First-principles data

Task: estimate the r2SCAN result for Ga2 O16 Zn13(100) surface (I4/mmm).
Answer: surface energy γ 0.83 J m⁻²

Q: What does r2SCAN give for alpha-lanthanum(10-10) surface?
A: The surface energy γ is 0.78 J m⁻².

Task: estimate the r2SCAN result for Ba3 Fe1 O8 Si2(001) surface (C2/m) (remark: perhaps lowered by a distortion).
Answer: surface energy γ 0.74 J m⁻²

Task: estimate the r2SCAN result for the (103) surface of RuIr2Ga4Sn (P-4n2).
Answer: surface energy γ 1.37 J m⁻²

Task: estimate the r2SCAN result for B1 Ru2(0001) surface (P-6m2).
Answer: surface energy γ 2.80 J m⁻²

Q: What does r2SCAN give for Fe1 Mo1 Sn1(100) surface (F-43m) (nonmagnetic calculation)?
A: The surface energy γ is 2.25 J m⁻².

Task: estimate the r2SCAN result for As2 O10 Sr5(011) surface (P2_1) (remark: may be polar).
Answer: surface energy γ 0.80 J m⁻²

Task: estimate the r2SCAN result for Ge2 Li12 S5(10-14) surface (R-3m).
Answer: surface energy γ 0.51 J m⁻²

Q: What does r2SCAN give for Be2 Cl1 P1(011) surface (Pna2_1)?
A: The surface energy γ is 0.43 J m⁻².

Q: What does r2SCAN give for Na1 O4 Rh2(010) surface (Pmmn)?
A: The surface energy γ is 0.48 J m⁻².

Task: estimate the r2SCAN+rVV10 result for Ga6 K1 Pt1(001) surface (P4/mmm).
Answer: surface energy γ 0.95 J m⁻²

Q: What does r2SCAN give for Mg1 Nb1 O3(10-12) surface (P-3c1) (remark: may be polar)?
A: The surface energy γ is 1.72 J m⁻².

Q: What does r2SCAN+rVV10 give for Cd2 F6 Hg1(2-1-12) surface (P3_112)?
A: The surface energy γ is 0.66 J m⁻².

Task: estimate the r2SCAN result for the (-111) surface of Pb2Y15In15O48 (P1) (remark: may be polar).
Answer: surface energy γ 1.28 J m⁻²

Task: estimate the r2SCAN+U result for a (211)-oriented surface of nickel niobate (NiNb2O6) (Pbcn).
Answer: surface energy γ 1.08 J m⁻²

Task: estimate the r2SCAN result for Ca7 F48 Li1 Mg16(10-1) surface (P1) (remark: may be polar).
Answer: surface energy γ 0.58 J m⁻²